Relaxed structures from a DFT study of interstitial In near the interface of amorphous SiO2 on amorphous InGaZnO4 (model 2)

They can include metastable forms and reference structures, such as a clean host or a free molecule. Learned potentials proposed many of the starting structures, and made any amorphous part.

A periodic cell (Ga40In41O300Si70Zn40, charge +2, net moment 1 μB), relaxed in HSE06:
491
Lattice="11 11 0 -11 11 0 0 0 26.7144" pbc="T T T"
In -2.714 5.584 0.043
In -2.672 16.677 0.037
O -7.461 9.066 0.111
O 3.586 9.072 0.082
Zn -2.014 12.205 0.117
O -4.083 12.417 0.082
In 0.026 20.018 0.066
In -0.045 9.116 0.167
Zn 9.012 12.127 0.214
O 6.95 12.365 0.209
O -3.817 14.909 0.523
Zn -0.296 3.515 0.633
O -3.844 3.864 0.566
Zn -0.275 14.496 0.59
O -4.232 6.869 0.731
O 6.727 6.892 0.732
O 1.834 12.112 0.793
O -4.259 9.42 0.929
O 6.822 9.455 0.94
Ga 2.693 10.491 0.916
Zn -5.155 11.109 0.871
O 9.787 10.546 0.988
O -1.35 10.597 0.964
Ga -8.445 10.543 1.107
Zn 2.65 7.609 1.247
Zn 5.945 11.149 1.228
Zn 2.706 18.569 1.204
O -1.2 7.941 1.419
O -1.173 18.83 1.351
Zn 2.34 2.598 1.739
O 3.961 6.311 1.706
O -1.57 13.413 1.683
O 4.009 17.247 1.685
O -1.511 2.396 1.751
O 1.507 9.382 1.826
O -6.755 11.025 1.806
O 1.486 20.18 1.795
O 4.197 11.013 1.911
O 0.977 4.115 2.045
O -1.959 5.331 2.044
Zn 2.157 13.474 2.022
O 0.951 15.199 1.994
O -1.966 16.32 2.048
In 8.565 9.226 2.247
O -9.338 11.877 2.162
Zn -0.202 17.445 2.243
In -2.587 9.238 2.289
Zn -0.418 0.757 2.422
Zn -0.313 6.537 2.358
Zn -0.717 11.776 2.475
In -3.123 3.389 2.611
In -5.244 6.632 2.589
In 5.738 6.668 2.581
In -3.119 14.442 2.591
O 1.494 6.931 2.881
O 1.544 17.848 2.926
O -7.476 14.393 2.964
O 3.428 14.305 3.09
In 2.832 5.306 3.192
In 2.879 16.272 3.164
O 7.476 7.672 3.431
O 0.717 12.704 3.436
O -4.389 13.044 3.446
O 6.56 12.981 3.388
O -3.535 7.616 3.455
Ga -6.407 10.271 3.48
O 8.908 10.815 3.53
O -4.247 5.047 3.649
Ga 1.617 8.651 3.645
Ga 4.512 10.264 3.583
O -2.077 10.814 3.555
O -4.208 16.101 3.642
Ga 1.658 19.597 3.622
O -7.441 8.772 3.736
Ga -2.503 17.052 3.737
In 0.082 3.628 3.847
Ga -2.506 5.945 3.812
O 3.495 8.759 3.779
O -4.606 10.196 3.807
O 6.32 10.211 3.785
In 0.12 14.667 3.818
Zn -6.214 13.42 4.014
Zn 4.778 13.379 4.095
O 0.157 1.648 4.201
Zn -9.072 11.835 4.288
O -1.863 4.041 4.369
O 4.446 6.265 4.409
O -0.908 6.651 4.397
O -1.805 14.879 4.364
O 4.447 17.254 4.415
O -0.892 17.596 4.371
O -7.102 11.628 4.525
Ga -3.672 11.707 4.514
Ga 7.36 11.656 4.451
O 0.934 21.017 4.6
O 0.852 10.027 4.665
O 3.825 11.603 4.65
Zn 1.857 11.794 4.681
O 1.558 4.686 5.062
Zn -4.11 8.639 5.135
Zn 6.909 8.678 5.114
Zn 10.096 11.105 5.122
O 1.515 15.676 5.108
Zn -1.119 10.661 5.289
Ga 5.724 16.138 5.345
Ga -5.249 16.151 5.317
Ga -7.28 7.716 5.457
Ga 3.703 7.699 5.47
O 1.79 18.79 5.533
O 1.761 7.794 5.551
O 8.642 12.351 5.639
O -6.419 14.666 5.603
O 4.545 14.658 5.636
O -2.279 12.258 5.688
O -5.942 8.996 5.985
O 5.056 8.973 5.963
O -2.529 9.39 6.02
Ga 2.773 3.648 6.125
In 0.233 6.349 6.137
O -4.373 6.709 6.15
O 6.635 6.713 6.129
O 8.331 9.562 6.09
In 0.251 17.359 6.114
O -8.68 12.851 6.221
Ga 2.744 14.675 6.159
O -4.768 11.949 6.264
O 6.217 11.957 6.272
O 2.142 12.915 6.263
In -1.984 3.25 6.399
O -3.96 4.211 6.408
In -1.989 14.229 6.398
O -3.935 15.214 6.376
Ga 1.121 9.454 6.533
In -6.64 11.032 6.527
Ga 1.105 20.496 6.452
In 4.452 10.952 6.607
O -10.991 10.991 6.898
O 0.023 10.964 6.93
O 3.941 6.69 7.043
O 3.942 17.678 7.032
O -1.462 5.318 7.086
O -1.446 16.31 7.067
Ga -3.275 5.778 7.336
O -8.288 9.888 7.253
O 2.731 9.874 7.286
Zn 7.924 11.402 7.304
Zn -4.875 13.729 7.265
Zn 6.169 13.689 7.312
Ga -3.25 16.788 7.304
Ga 0.884 1.516 7.388
O -0.128 3.042 7.367
Zn -3.113 11.472 7.399
O -0.122 19.339 7.431
Zn -5.464 7.718 7.525
Zn 5.561 7.706 7.515
O -0.119 8.32 7.488
Ga 0.803 12.505 7.515
O -0.213 14.01 7.487
Ga -1.952 8.795 7.63
Ga -1.943 19.835 7.575
O 2.808 4.13 7.881
O 2.796 15.13 7.921
O 8.06 13.283 8.139
O 1.046 6.093 8.187
O -2.984 13.322 8.151
O 1.043 17.106 8.174
O -2.791 18.391 8.32
Ga 2.945 5.957 8.377
O -2.816 7.375 8.369
Ga 2.947 16.975 8.386
Zn -0.049 4.514 8.639
O -6.578 11.623 8.575
O 4.401 11.623 8.618
Zn -0.091 15.565 8.64
O -2.625 10.132 8.742
O 8.387 10.115 8.781
Zn -7.679 13.529 8.876
Zn 3.316 13.53 8.912
O 5.427 8.783 9.027
O -5.617 14.087 8.998
O 5.392 14.069 9.03
O -3.837 16.272 9.044
O -3.824 5.232 9.075
O -5.594 8.762 9.057
O -9.352 12.476 9.063
O 1.644 12.46 9.134
In -7.479 9.718 9.175
In 3.535 9.706 9.223
Ga 0.641 18.826 9.23
Ga 0.644 7.816 9.27
O 2.55 18.742 9.549
O 2.546 7.751 9.566
Ga -2.392 2.697 9.826
O 4.148 5.774 9.814
Ga -2.318 6.171 9.839
Ga -2.404 13.719 9.833
O 4.172 16.784 9.814
Ga -2.331 17.206 9.818
Ga -5.363 15.67 9.913
Ga 5.638 15.655 9.94
Zn 9.825 10.575 10.041
O 0.494 20.575 10.049
O -1.508 4.388 10.134
O 0.464 9.574 10.075
Zn -1.216 10.562 10.055
O -1.031 1.51 10.167
O -0.713 7.082 10.244
O -1.057 12.506 10.172
O -1.538 15.41 10.151
O -0.714 18.094 10.221
In 7.017 8.99 10.3
In -4.066 8.918 10.396
In -5.721 12.365 10.402
In 5.278 12.368 10.441
Ga 0.699 1.986 10.529
Ga 0.663 12.995 10.573
O -7.304 13.639 10.85
O 1.05 3.791 10.874
O 3.696 13.653 10.88
O 1.027 14.792 10.916
O -7.544 10.565 11.053
O 3.46 10.566 11.092
O -3.662 13.162 11.101
O 7.361 13.16 11.109
O -3.151 7.109 11.202
Ga 3.663 7.071 11.162
Ga 3.682 18.078 11.152
O -3.163 18.162 11.17
O -4.938 10.661 11.312
O 6.088 10.652 11.292
O -2.342 9.725 11.521
O 8.709 9.748 11.529
Ga 2.743 3.894 11.689
Ga 2.725 14.898 11.715
O -5.078 15.764 11.734
In -9.451 10.102 11.756
In 1.538 10.109 11.767
O 5.917 15.752 11.763
Zn -0.41 4.673 11.917
O -5.701 7.887 11.869
O 5.257 7.877 11.877
Zn -0.439 15.687 11.935
O 0.921 1.096 12.109
O 0.892 12.095 12.141
In -1.371 18.96 12.249
O 2.981 5.665 12.257
In -1.375 7.948 12.256
O 2.665 8.251 12.295
O 2.999 16.672 12.259
O 2.704 19.258 12.29
In -3.404 11.412 12.453
In 7.609 11.401 12.452
Zn -4.098 14.404 12.68
Zn 6.933 14.395 12.683
O -0.248 6.313 12.837
In -4.327 6.409 12.804
In 4.35 9.63 12.788
In -6.637 9.66 12.762
O -0.239 17.335 12.827
In -4.341 17.438 12.768
Zn 1.429 7.048 13.21
Zn 1.44 18.072 13.21
O 0.267 9.062 13.312
O 0.31 20.051 13.319
O 2.618 3.409 13.458
O -4.814 12.837 13.497
O 6.187 12.835 13.482
O 2.582 14.429 13.486
O -2.94 15.741 13.55
O -0.644 3.459 13.604
O -2.91 4.734 13.55
O -0.684 14.47 13.626
O -2.867 7.598 13.838
O -8.562 10.482 13.802
O 2.418 10.461 13.812
O -2.028 11.721 13.842
O -2.86 18.588 13.825
In 0.965 2.106 13.894
O 8.961 11.677 13.866
In 0.924 13.125 13.912
O -5.408 10.477 14.175
O 5.591 10.482 14.169
In 3.454 5.085 14.284
In 3.451 16.099 14.292
O -5.728 6.219 14.437
O 5.261 6.232 14.407
Si 1.106 9.848 14.495
Si 1.139 20.854 14.501
Si -1.804 4.092 14.575
Si -1.851 15.101 14.592
Si 5.615 11.991 14.75
Si -5.389 11.985 14.758
O -10.839 11.063 15.001
O 0.144 11.063 15.008
O 2.164 6.504 15.1
Si -1.496 10.995 15.146
O 2.171 17.528 15.096
Si 9.522 10.956 15.158
O -6.837 12.536 15.233
O 4.161 12.535 15.22
O -2.084 9.523 15.342
O -2.66 3.007 15.42
Si -2.836 8.114 15.369
O 8.993 9.458 15.357
Si -2.849 19.097 15.36
O -2.726 14.037 15.451
O 4.013 8.244 15.613
O 1.652 2.458 15.737
O -1.112 5.011 15.741
Si -5.702 7.218 15.748
Si 5.288 7.247 15.703
O -6.958 8.234 15.654
O 6.583 8.166 15.788
O 1.41 8.905 15.763
O 1.632 13.425 15.754
O -1.154 16.009 15.76
O 1.456 19.932 15.78
O -4.382 8.098 15.865
O -4.403 12.129 16.048
O 6.602 12.156 16.038
Si 2.513 7.776 16.058
Si -7.824 13.413 16.139
Si 3.164 13.399 16.125
Si 2.532 18.778 16.083
O 3.886 3.987 16.159
O 3.856 14.975 16.16
O -2.05 7.262 16.472
O -1.814 11.806 16.497
O 9.177 11.756 16.508
Si 7.996 12.849 16.483
Si -3.033 12.857 16.502
O -2.191 18.199 16.507
O 5.089 6.231 16.946
Si -1.582 5.844 17.05
O -5.942 6.197 16.98
Si -1.609 16.825 17.087
Si 4.652 4.757 17.426
Si 4.635 15.713 17.438
O 2.552 7.545 17.642
O 3.194 12.932 17.66
O -7.804 12.953 17.673
O 2.559 18.5 17.657
O -2.798 5.1 17.805
O 5.918 14.87 17.835
O -5.081 14.916 17.874
O -2.734 16.04 17.939
O -3.061 13.405 18.018
O 7.994 13.443 17.982
O -0.438 17.192 18.14
O -0.466 6.15 18.183
O 0.769 0.783 18.378
O 0.816 11.714 18.426
Si -3.588 3.861 18.456
Si -3.604 14.826 18.532
O 3.628 4.868 18.641
O 3.639 15.757 18.68
Si -8.954 12.749 18.779
Si 2.05 12.762 18.771
Si 2.568 7.928 19.205
O 1.371 14.144 19.241
Si 2.611 18.854 19.234
O -1.142 20.785 19.221
O 1.44 3.163 19.273
O -1.053 9.732 19.286
O -7.954 9.379 19.52
O 2.968 9.468 19.489
Si 10.867 11.045 19.517
Si -0.106 11.038 19.575
Si -0.136 6.53 19.724
Si -0.143 17.53 19.703
O 1.119 7.542 19.778
O 1.165 18.461 19.809
O -8.09 12.024 19.943
O 3.633 7.064 20.032
O 2.939 12.104 19.965
O 3.679 17.954 20.03
O -3.574 3.971 20.057
Si 3.805 5.471 20.139
O -3.638 14.852 20.142
Si 3.773 16.36 20.185
O -1.031 1.14 20.325
O -1.107 12.12 20.267
O -1.29 18.436 20.417
O 0.164 5.139 20.509
O -1.284 7.413 20.487
Si -8.442 10.561 20.519
Si 2.593 10.646 20.529
O 0.07 16.105 20.467
Si -1.695 8.971 20.603
O -10.036 10.455 20.562
Si 1.195 14.948 20.639
Si -1.689 19.996 20.572
Si 1.298 3.982 20.657
O 5.275 5.276 20.689
O 0.988 10.583 20.722
O 5.191 16.07 20.826
O -3.29 9.031 20.924
O 7.724 9.05 20.949
O 2.684 4.742 21.032
O 2.585 15.684 21.033
Si 6.56 15.429 21.339
Si -4.516 15.469 21.356
O -3.329 11.526 21.735
Si -1.722 11.642 21.685
O 1.03 2.873 21.797
O -1.205 10.03 21.837
O 9.842 9.985 21.805
Si 9.435 11.598 21.761
O 0.881 13.813 21.751
O 7.816 11.547 21.867
O -7.877 10.489 22.006
O 3.221 10.536 22
Si -3.832 10.013 22.123
O -3.655 5.532 22.194
O -5.414 9.874 22.211
Si 7.305 10.024 22.202
O 6.195 14.136 22.226
O -5.173 14.288 22.237
O -3.67 16.501 22.229
O 5.703 9.92 22.28
O -0.933 1.525 22.916
O -1.167 12.591 22.851
Si -6.624 10.62 22.984
Si 4.487 10.665 22.996
Si 0.299 13.251 23.144
Si 0.474 2.285 23.18
O -2.235 7.453 23.338
O -6.132 12.114 23.329
O -1.394 5.056 23.401
O 4.913 12.153 23.398
O -1.411 16.015 23.393
O -2.198 18.423 23.37
Si -2.769 5.914 23.479
Si -2.764 16.906 23.498
O -3.234 9.784 23.632
Si -5.736 13.649 23.584
Si 5.503 13.651 23.578
O 7.876 9.751 23.703
In 0.952 9.913 23.695
O 1.071 12.044 23.94
O -9.611 12.256 24.046
O 4.25 14.584 24.027
O 0.447 3.519 24.209
O -7.094 14.365 24.166
O 0.376 14.451 24.177
O 0.907 6.056 24.311
Si -2.255 8.709 24.334
O 3.934 9.908 24.317
O 0.931 16.972 24.277
O -7.035 9.921 24.364
Si -2.108 19.677 24.387
Si -0.247 4.922 24.502
Si -0.252 15.887 24.481
O -4.589 13.836 24.725
O 3.21 7.386 24.765
O -0.779 9.234 24.78
O 6.605 13.727 24.776
O 3.19 18.377 24.754
O -0.666 20.16 24.85
O -3.492 5.684 24.872
O -3.498 16.656 24.884
Si -6.994 8.649 25.345
Si 4.072 8.649 25.318
Si 2.053 6.417 25.394
O 5.632 8.308 25.443
Si 2.078 17.35 25.355
O -5.422 8.255 25.456
O 2.444 13.348 25.532
Si 3.531 14.523 25.483
Si 1.198 1.299 25.666
Si 3.432 3.553 25.696
O 8.193 8.203 25.804
O -2.846 8.282 25.782
O 1.387 10.519 25.828
Si 1.265 12.229 25.839
O 2.832 15.951 25.807
O 2.76 5.013 25.899
O -0.805 4.913 26.044
O -0.809 15.896 26.026
O -0.221 12.838 26.148
O -0.227 1.85 26.192
O 2.336 2.432 26.26
O -9.441 10.852 26.27
Si -4.687 13.888 26.343
Si 6.334 13.793 26.377
Si -4.268 8.212 26.547
O 4.726 14.07 26.545
O 1.321 7.252 26.571
Si 6.779 8.251 26.561
O -6.281 14.188 26.646
O 1.344 18.103 26.586

A periodic cell (Ga40In41O300Si70Zn40, charge +1), relaxed in HSE06:
491
Lattice="11 11 0 -11 11 0 0 0 26.7144" pbc="T T T"
In -2.66 5.657 0.093
In -0.021 9.041 0.132
O -7.471 9.064 0.118
O 3.514 9.079 0.108
O -4.053 12.389 0.113
O 6.943 12.391 0.127
In -2.658 16.686 0.057
In -0.002 20.029 0.079
Zn -2.011 12.147 0.213
Zn 9.005 12.127 0.21
O -3.798 3.888 0.549
O -3.778 14.886 0.526
Zn -0.293 3.482 0.642
Zn -0.312 14.505 0.636
O -4.258 6.876 0.738
O 6.713 6.871 0.727
O -4.213 9.437 0.938
O 6.828 9.441 0.916
O -1.278 10.539 0.967
O 9.751 10.542 0.989
Zn -5.133 11.115 0.96
Zn 5.886 11.103 0.986
Ga -8.462 10.53 1.107
Ga 2.531 10.546 1.102
Zn 2.685 18.573 1.23
Zn 2.686 7.6 1.26
O -1.22 18.844 1.344
O -1.242 7.846 1.351
O -1.523 2.378 1.746
O 3.979 6.28 1.709
O -1.524 13.38 1.743
O 3.992 17.269 1.711
Zn 2.327 2.57 1.76
O 1.457 9.189 1.813
O -6.779 11.022 1.809
O 4.218 11.015 1.804
Zn 2.315 13.585 1.757
O 1.466 20.173 1.809
O 0.972 4.069 2.045
O 0.962 15.073 2.037
O -1.947 5.316 2.077
O 1.612 11.866 2.132
O -1.952 16.32 2.055
O -9.373 11.856 2.155
In -2.515 9.232 2.292
In 8.522 9.227 2.279
Zn -0.272 17.529 2.335
Zn -0.45 0.746 2.439
Zn -0.29 6.534 2.361
Zn -0.465 11.758 2.442
In -3.104 3.412 2.617
In -5.252 6.659 2.605
In 5.747 6.659 2.596
In -3.108 14.426 2.6
O 1.501 6.846 2.936
O 1.512 17.836 2.937
O -7.475 14.367 2.962
O 3.514 14.361 2.971
In 2.865 5.281 3.208
In 2.875 16.283 3.215
O -4.405 13.017 3.385
O 6.589 13.01 3.389
O -3.527 7.638 3.463
O 7.476 7.64 3.452
Ga -6.443 10.273 3.49
Ga 4.545 10.272 3.492
O -2.07 10.825 3.53
O 8.92 10.817 3.54
O -4.242 16.075 3.643
Ga 1.638 19.592 3.639
O -4.24 5.07 3.652
Ga 1.627 8.595 3.654
O -7.467 8.769 3.734
O 3.521 8.766 3.724
Ga -2.506 5.972 3.827
O -4.642 10.197 3.777
O 6.343 10.196 3.77
Ga -2.5 16.98 3.805
In 0.092 3.631 3.865
In 0.091 14.642 3.863
Zn -6.202 13.414 4.027
Zn 4.795 13.412 4.031
O 0.149 1.649 4.223
O 0.151 12.656 4.219
Zn -9.096 11.825 4.282
Zn 1.899 11.836 4.287
O -1.851 4.051 4.386
O 4.447 6.278 4.419
O -0.92 6.693 4.411
Ga -3.652 11.675 4.438
Ga 7.347 11.664 4.436
O -1.853 15.054 4.376
O 4.452 17.279 4.426
O -0.912 17.687 4.399
O -7.143 11.636 4.515
O 3.845 11.635 4.514
O 0.911 10.02 4.621
O 0.915 21.013 4.614
O 1.552 4.671 5.087
Zn -4.118 8.686 5.134
Zn 6.879 8.684 5.119
Zn 10.077 11.111 5.148
O 1.552 15.669 5.09
Zn -0.922 11.109 5.151
Ga -5.264 16.156 5.332
Ga 5.734 16.155 5.341
Ga -7.285 7.732 5.468
Ga 3.712 7.727 5.464
O 1.781 7.794 5.545
O 1.786 18.793 5.543
O -2.382 12.349 5.646
O 8.612 12.348 5.648
O -6.44 14.677 5.587
O 4.558 14.676 5.59
O -5.97 9.021 5.98
O 5.022 9.022 5.97
Ga 2.771 3.645 6.146
In 0.243 6.366 6.127
O -4.362 6.729 6.141
O 6.633 6.73 6.136
O -2.682 9.572 6.102
O 8.303 9.571 6.104
In 0.245 17.369 6.118
Ga 2.769 14.645 6.151
O -4.83 11.971 6.252
O 6.162 11.969 6.254
O -8.666 12.841 6.265
O 2.335 12.84 6.272
In -1.993 3.246 6.402
O -3.959 4.228 6.413
In -1.992 14.251 6.395
O -3.957 15.229 6.406
Ga 1.09 9.505 6.474
In -6.685 11.072 6.529
In 4.308 11.073 6.531
Ga 1.093 20.502 6.464
O -0.003 10.997 6.92
O -0.002 21.995 6.915
O 3.948 6.698 7.038
O 3.952 17.695 7.039
O -1.456 5.318 7.087
O -1.457 16.321 7.083
Ga -3.266 5.797 7.328
O -8.305 9.897 7.266
O 2.694 9.897 7.272
Zn -3.14 11.394 7.295
Zn 7.853 11.39 7.292
Zn -4.842 13.697 7.284
Zn 6.155 13.694 7.287
Ga -3.269 16.799 7.322
Ga 0.88 1.515 7.407
O -0.14 3.035 7.38
O -0.132 8.344 7.446
Ga 0.878 12.518 7.414
O -0.142 14.038 7.377
O -0.134 19.343 7.438
Zn -5.451 7.746 7.507
Zn 5.548 7.751 7.499
Ga -1.955 8.843 7.585
Ga -1.957 19.842 7.579
O 2.809 4.139 7.9
O 2.809 15.14 7.905
O -2.954 13.283 8.135
O 8.044 13.28 8.136
O 1.045 6.11 8.173
O 1.044 17.111 8.169
O -2.79 7.398 8.344
O -2.792 18.398 8.34
Ga 2.95 5.975 8.373
Ga 2.95 16.976 8.373
Zn -0.071 4.539 8.613
O -6.596 11.63 8.594
O 4.402 11.63 8.598
Zn -0.078 15.544 8.606
O -2.635 10.124 8.788
O 8.367 10.122 8.785
Zn -7.68 13.53 8.885
Zn 3.319 13.531 8.891
O -5.601 14.082 9.012
O 5.398 14.082 9.016
O -3.826 5.268 9.071
O -5.585 8.756 9.062
O 5.417 8.756 9.058
O -9.363 12.483 9.084
O 1.636 12.486 9.089
O -3.828 16.268 9.065
Ga 0.643 7.833 9.235
In -7.463 9.716 9.176
In 3.541 9.715 9.18
Ga 0.642 18.831 9.228
O 2.55 7.752 9.548
O 2.55 18.751 9.544
Ga -2.402 2.708 9.815
O 4.153 5.774 9.816
Ga -2.311 6.199 9.825
Ga -2.404 13.707 9.817
O 4.157 16.777 9.814
Ga -2.314 17.2 9.821
Ga -5.361 15.668 9.92
Ga 5.64 15.669 9.924
O 0.482 9.584 10.05
Zn -1.187 10.583 10.035
Zn 9.819 10.582 10.027
O 0.486 20.583 10.042
O -1.517 4.401 10.13
O -1.519 15.402 10.129
O -1.049 1.517 10.184
O -0.699 7.093 10.236
O -1.05 12.518 10.188
O -0.701 18.094 10.23
In -3.983 8.98 10.307
In 7.023 8.982 10.298
In -5.722 12.364 10.409
In 5.279 12.364 10.412
Ga 0.68 1.998 10.538
Ga 0.678 13 10.544
O 1.038 3.795 10.901
O -7.3 13.65 10.858
O 3.7 13.649 10.864
O 1.039 14.794 10.909
Ga 3.674 7.08 11.145
O -7.536 10.569 11.056
O 3.466 10.567 11.061
O -3.65 13.167 11.105
O 7.352 13.17 11.101
Ga 3.676 18.083 11.141
O -3.147 7.152 11.183
O -3.15 18.154 11.177
O -4.918 10.657 11.295
O 6.088 10.655 11.292
O -2.299 9.75 11.53
O 8.708 9.75 11.525
Ga 2.737 3.9 11.691
In -9.451 10.111 11.744
In 1.55 10.112 11.748
Ga 2.738 14.901 11.697
O -5.079 15.765 11.746
O 5.92 15.767 11.75
Zn -0.428 4.681 11.92
O -5.727 7.877 11.881
O 5.269 7.872 11.883
Zn -0.43 15.682 11.919
O 0.911 1.1 12.113
O 0.911 12.101 12.119
O 2.986 16.678 12.247
In -1.368 18.961 12.246
O 2.983 5.674 12.251
In -1.367 7.963 12.25
O 2.677 8.26 12.279
O 2.68 19.262 12.275
In -3.389 11.414 12.44
In 7.622 11.416 12.428
In -6.633 9.649 12.749
Zn -4.089 14.402 12.678
Zn 6.914 14.403 12.676
O -0.251 6.321 12.836
In -4.332 6.438 12.774
In 4.369 9.645 12.751
O -0.25 17.323 12.832
In -4.333 17.436 12.77
Zn 1.438 7.048 13.178
Zn 1.435 18.058 13.181
O 0.285 9.068 13.302
O 0.289 20.065 13.299
O 2.615 3.417 13.464
O -4.809 12.837 13.494
O 6.2 12.831 13.482
O 2.615 14.428 13.472
O -0.666 3.453 13.618
O -2.93 4.727 13.567
O -0.668 14.455 13.619
O -2.932 15.726 13.566
O -2.857 7.59 13.838
O -8.574 10.481 13.796
O 2.426 10.479 13.799
O -2.856 18.584 13.832
In 0.957 2.114 13.893
O -2.064 11.659 13.886
O 8.941 11.674 13.878
In 0.956 13.122 13.893
O -5.428 10.481 14.169
O 5.571 10.478 14.172
In 3.465 5.092 14.271
In 3.467 16.112 14.266
O -5.724 6.241 14.422
O 5.275 6.224 14.419
Si 1.121 9.856 14.483
Si 1.121 20.857 14.481
Si -1.828 4.08 14.59
Si -1.832 15.08 14.591
Si 5.614 11.987 14.742
Si -5.391 11.986 14.752
O -10.848 11.067 14.997
O 0.154 11.064 15.008
O 2.167 6.508 15.076
O 2.164 17.519 15.074
Si -1.483 10.947 15.172
Si 9.515 10.952 15.162
O -6.835 12.548 15.236
O 4.17 12.561 15.211
Si -2.847 8.091 15.373
O -1.991 9.444 15.393
O 9 9.451 15.369
Si -2.841 19.089 15.366
O -2.68 3.008 15.461
O -2.685 14 15.452
O -6.984 8.249 15.623
O 4.024 8.237 15.619
O 1.644 2.454 15.738
Si 5.298 7.241 15.712
Si -5.708 7.258 15.716
O 1.649 13.459 15.739
O -1.132 4.997 15.758
O -4.412 8.177 15.809
O 6.594 8.158 15.805
O 1.43 8.914 15.754
O -1.141 15.99 15.765
O 1.425 19.921 15.755
Si 2.518 7.771 16.04
O -4.405 12.123 16.044
O 6.593 12.13 16.038
Si 2.512 18.778 16.049
Si -7.831 13.419 16.135
Si 3.182 13.438 16.11
O 3.884 15.012 16.148
O 3.872 3.996 16.161
O -2.206 7.172 16.517
O 9.174 11.749 16.515
O -1.825 11.751 16.523
Si -3.023 12.827 16.499
Si 7.978 12.826 16.499
O -2.179 18.184 16.508
O -5.91 6.244 16.963
O 5.093 6.228 16.959
Si -1.594 5.806 17.081
Si -1.602 16.807 17.087
Si 4.657 4.749 17.424
Si 4.672 15.757 17.417
O 2.547 7.508 17.621
O 3.213 12.985 17.649
O 2.539 18.506 17.625
O -7.815 12.965 17.672
O -5.074 14.897 17.842
O 5.959 14.918 17.809
O -2.73 16.022 17.937
O -2.683 5.006 17.965
O -3.054 13.386 18.014
O 7.946 13.375 18.017
O -0.421 6.204 18.13
O -0.44 17.173 18.152
O 0.767 0.795 18.405
O 0.807 11.794 18.382
Si -3.591 3.8 18.518
Si -3.605 14.806 18.518
O 3.656 4.842 18.661
O 3.687 15.813 18.668
Si -8.96 12.774 18.784
Si 2.065 12.803 18.752
Si 2.595 7.924 19.174
O -1.083 9.799 19.213
Si 2.585 18.908 19.187
O -1.111 20.782 19.24
O 1.423 3.188 19.269
O 1.419 14.191 19.253
O -8.004 9.445 19.442
O 3.02 9.463 19.419
Si -0.095 11.074 19.522
Si 10.872 11.058 19.549
Si -0.122 6.561 19.679
Si -0.136 17.543 19.704
O 1.143 7.561 19.771
O 1.149 18.508 19.781
O 2.947 12.107 19.926
O 3.65 7.057 20.013
O -8.09 12.072 19.958
O 3.669 18.041 19.993
O -3.675 3.834 20.124
O -3.664 14.835 20.126
Si 3.81 5.465 20.151
Si 3.812 16.454 20.155
O -1.06 1.137 20.339
O -1.038 12.147 20.304
O -1.282 7.456 20.413
O -1.292 18.433 20.424
O 0.149 5.172 20.481
Si -1.7 9.013 20.527
Si -8.43 10.595 20.506
Si 2.622 10.635 20.465
O 0.124 16.138 20.491
O -10.025 10.511 20.614
O 1.015 10.54 20.605
Si 1.267 14.999 20.648
Si -1.685 19.995 20.581
Si 1.275 4.004 20.654
O 5.264 5.264 20.745
O 5.25 16.245 20.788
O -3.278 9.085 20.907
O 7.725 9.052 20.942
O 2.661 4.763 21.034
O 2.653 15.752 21.023
Si -4.512 15.44 21.365
Si 6.482 15.413 21.377
Si -1.594 11.623 21.734
O 0.992 2.898 21.794
O -1.145 9.993 21.781
O 9.838 9.982 21.816
O -3.206 11.552 21.829
Si 9.414 11.592 21.779
O 1 13.868 21.777
O 3.247 10.508 21.925
O 7.796 11.533 21.896
O -7.79 10.46 21.954
Si -3.744 10.036 22.169
Si 7.287 10.001 22.211
O -5.153 14.252 22.247
O -3.632 16.449 22.229
O -3.634 5.416 22.252
O -5.324 9.891 22.278
O 5.693 9.867 22.298
O 5.864 14.205 22.25
O -0.948 1.526 22.925
O -0.956 12.521 22.9
Si -6.586 10.599 22.992
Si 4.446 10.588 22.994
In 0.964 8.758 23.071
Si 0.469 2.273 23.18
Si 0.463 13.273 23.167
O -2.227 7.41 23.345
O -1.352 5.033 23.416
O -6.13 12.097 23.362
O 4.895 12.066 23.429
O -1.373 15.964 23.404
O -2.172 18.376 23.366
Si -2.744 5.866 23.513
Si -2.732 16.856 23.503
Si -5.709 13.625 23.605
Si 5.309 13.609 23.622
O 7.875 9.706 23.698
O -3.117 9.766 23.654
O -9.618 12.225 24.027
O 1.34 12.183 24.014
O 0.47 3.486 24.231
O 3.946 14.333 24.17
O -7.061 14.352 24.185
O 0.48 14.47 24.227
O 0.953 6.006 24.331
O 3.865 9.825 24.286
O -7.067 9.882 24.34
O 0.942 16.991 24.293
Si -2.184 8.656 24.372
Si -2.11 19.634 24.383
Si -0.221 4.889 24.531
Si -0.221 15.884 24.507
O -4.556 13.8 24.74
O 3.233 7.315 24.828
O -0.679 9.083 24.794
O 6.454 13.82 24.757
O 3.226 18.337 24.795
O -3.445 5.651 24.915
O -3.464 16.605 24.889
O -0.679 20.135 24.853
Si -6.989 8.644 25.362
Si 4.023 8.64 25.371
Si 2.066 17.367 25.393
Si 2.083 6.344 25.453
O -5.409 8.294 25.468
O 5.602 8.335 25.465
Si 1.198 1.266 25.654
Si 3.46 3.491 25.719
Si 1.182 12.275 25.652
Si 3.452 14.505 25.698
O -2.841 8.244 25.793
O -2.825 19.147 25.784
O 2.771 4.936 25.947
O 2.773 15.951 25.899
O -0.786 15.892 26.043
O -0.783 4.896 26.063
O -0.221 1.829 26.182
O 1.509 10.804 26.242
O -0.236 12.829 26.178
O 2.356 13.36 26.224
O -9.464 10.813 26.261
O -8.635 13.36 26.251
Si -4.651 13.855 26.36
Si 6.338 13.853 26.378
O 1.321 7.159 26.613
Si -4.259 8.228 26.566
Si 6.766 8.224 26.553
O 1.325 18.139 26.597
O -6.249 14.132 26.662
O 4.735 14.134 26.655
